First-principles data

Calculations on Au adatom on free-standing graphene with a divacancy having 4 edge C atoms substituted by O with RPBE on r2SCAN+rVV10 geometries (remark: not checked against measurements) yield a barrier to pass through the sheet from where it lands of 2.09 eV.

Calculations on S on O's site in InGaZnO4 in P2/m (Ga and Zn ordered in rows, charge 0, on the O site with 1 Ga at 1.94 Å and 3 In at 2.21 to 2.23 Å) with r2SCAN yield a Bader charge of O (one atom 4.6 Å from the defect's centre) of -1.30 e, a Bader charge of O (one atom 5.2 Å from the defect's centre) of -1.30 e, a Bader charge of O (mean over 3 atoms 5.3 Å from the defect's centre) of -1.30 e and a Bader charge of O (one atom 5.4 Å from the defect's centre) of -1.30 e.

Calculations on monoclinic HfO2, space group P21/c, with Si substituted on 18.8% of the cation sublattice (stress-free, Hf26Si6O64 SQS supercell, one configuration) with r2SCAN+rVV10 (remark: the monoclinic phase is strongly distorted) yield a monoclinic angle of 98.2 degrees and a volume per cation site of 33.00 Å³.

Calculations on the aqueous oxidation of the Si-Si bond of Si(OH)-Si at a corner of a ten-atom cage cut from silicon and capped with H, as on a (111) face (a cluster model of silicon) by H2O2 (3 additional explicit water molecules, 1 M etchant, stepwise oxidation) with PBE0-D3(BJ)/SMD//B3LYP-D4 (remark: this method missed its lab check) yield a Gibbs energy of the reactant complex relative to the separated reactants (25 °C) of 12.7 kJ/mol, a Gibbs energy of the first intermediate relative to the separated reactants (adduct, 25 °C) of 78.5 kJ/mol, a Gibbs energy of the second transition state relative to the separated reactants (H transfer, 25 °C) of 88.4 kJ/mol, a Gibbs energy of the second intermediate relative to the separated reactants (adduct, 25 °C) of 76.1 kJ/mol, a Gibbs energy of the third transition state relative to the separated reactants (Si-O forms, Si-Si breaks, O-O breaks and 2 H transfers, 25 °C) of 87.3 kJ/mol and a Gibbs energy of the product complex relative to the separated reactants (25 °C) of -462.1 kJ/mol.

Calculations on In-doped wurtzite Ga0.75Sc0.25N with In on 4.17% of cation sites (stress-free, Ga34Sc12In2N48 SQS supercell, one configuration) with LDA (remark: not checked against measurements) yield a longitudinal sound speed along c at open circuit of 7.17 km/s.

With PBEsol ΔSCF on r2SCAN+rVV10 geometries, we obtain for a surface Rh atom (bonded to H and 9 Rh; level with the adsorbate-free surface's top heavy atom; one of 2 alike) beside reacted EtSH (split into C2H5S (on Rh) and H (on Rh)) on clean Rh(111) surface (adsorbate coverage of 1.01 per nm²) (remark: its lab check passed, but had no case like this; other products may be lower) a core-level Rh 3d5/2 binding energy (from the Fermi level, calibrated to one measured line) of 306.80 eV and a core-level Rh 3d5/2 binding-energy shift (relative to the substrate's own line) of -0.42 eV.

With LAK, we obtain for LaRuGe3 in I4mm (r2SCAN structure) a mean Fermi velocity of 6.10 ×10⁵ m/s.

With r2SCAN+rVV10, we obtain for V_O at the 180° (110) domain wall in orthorhombic Pca2_1 HfO2 (with the tetragonal pattern reversed and the polar layers in register, charge 0, defect at (0.25, 0.75, 0.25) of the non-polar parent's cell, 3-fold O site, one defect per 73 Å² of wall, wall moving with oxygen crossing the cation plane) (remark: not checked against measurements; depends on the cell's width) a barrier for the wall to step through the defect (easier direction) of 0.245 eV, a barrier for the wall to step through the defect (harder direction) of 0.504 eV, a highest overall climb for the wall to pass the defect (easier direction) of 0.574 eV, a highest overall climb for the wall to pass the defect (harder direction) of 0.581 eV and a barrier for the same area of wall without the defect of 0.264 eV.

With r2SCAN, we obtain for B bound to the Ti vacancy in titanium aluminide in P4/mmm, #123 (vacancy creation plus B insertion beside 4 Ti and 8 Al, B2H6 dissociating to supply B and give off H2, removed Ti at the pure element's chemical potential) (remark: not checked against measurements; run without spin, though r2SCAN would give the crystal moments; it has a very soft mode at the vacancy, so its vibrations are rough) a solution energy (with zero-point energy) of 1.64 eV.

With r2SCAN-D4//PBE0-D3(BJ), we obtain for the gas-phase reaction InCl3(CO) → InCl3 + CO (remark: this method missed its lab check) a bond dissociation enthalpy at 298 K of 35.1 kJ/mol.

Calculations on the removal of one surface atom as SiH2(g) on Si(100)-p(2×2) + 5.1 H/nm², adsorbed on the bare buckled-dimer surface (simulation cell with a 1.18 nm² cross-section parallel to the surface) with rev-vdW-DF2//r2SCAN+rVV10 (remark: not checked against measurements; an upper bound) yield a removal energy (at the easiest site found, with any ligands taken from the surface) of 5.88 eV.

With PBEsol + a Boltzmann size-effect model, we obtain for B27-titanium monoboride (single-crystalline, specularity parameter p = 0, average over crystal orientations) (remark: not checked against measurements; its bulk resistivity comes from a calculation that missed its lab check) a square-wire resistivity at 295 K (5 nm wide) of 44.7 μΩ cm, a square-wire resistivity at 295 K (10 nm wide) of 31.0 μΩ cm, a square-wire resistivity at 295 K (20 nm wide) of 24.2 μΩ cm and a square-wire resistivity at 295 K (50 nm wide) of 20.4 μΩ cm.

With binary-encounter-Bethe (BEB) theory on Hartree-Fock orbitals with an ωB97M-V threshold, we obtain for gaseous MgH(NH2) (name: amidohydridomagnesium) (remark: not checked against measurements) a total electron-impact ionization cross section at 70 eV of 6.23 Å², a total electron-impact ionization cross section at 100 eV of 5.82 Å², a total electron-impact ionization cross section at 200 eV of 4.38 Å², a total electron-impact ionization cross section at 500 eV of 2.48 Å² and a total electron-impact ionization cross section at 1000 eV of 1.48 Å².

With scalar-relativistic r2SCAN, we obtain for a free pair of neutral argon and barium atoms (lab energies for Ar on stationary Ba, classical scattering off the repulsive wall of the lowest electronic state found) (remark: not checked against measurements) a nuclear stopping cross section (at 129 eV) of 232 eV Å², a nuclear stopping cross section (at 387 eV) of 403 eV Å², a nuclear stopping cross section (at 1291 eV) of 649 eV Å² and a nuclear stopping cross section (at 3873 eV) of 949 eV Å².

With rev-vdW-DF2//r2SCAN+rVV10, we obtain for the etch step (*Ge)2(*SiBr)GeBr → (*Ge)2GeBr2 + *Si (Br moving from its neighbour; once the site has reacted with 1 Br2) on bare Si0.5Ge0.5(100), with buckled dimers (p(2×2)) (simulation cell with a 1.22 nm² cross-section parallel to the surface) (remark: r2SCAN+rVV10 missed its lab check on barriers; a higher saddle may lie on the way; one random arrangement of the alloy; other bonds change too; the product isn't quite the equation's; the saddle covers only a later part of the step; the saddle covers only part of the step) a reverse barrier of 0.13 eV.

Calculations on an O atom (bonded to 2 Ga and 1 Zn; 2.72 Å from the defect) at an O vacancy holding one H (charge +1; as H on metal; the missing O was bonded to 2 Ga and 2 Zn; nearest metals Ga at 1.7 Å, Zn at 2.5 Å, Zn at 2.7 Å, Zn at 3.4 Å and Ga at 3.6 Å) in amorphous Ga-Zn oxide (Ga:Zn = 1:2) with LAK on r2SCAN geometries (remark: such values missed their lab check; a learned potential made the glass; includes a lasting rearrangement of the glass) yield a quadrupole coupling C_Q of ¹⁷O of 4.80 MHz.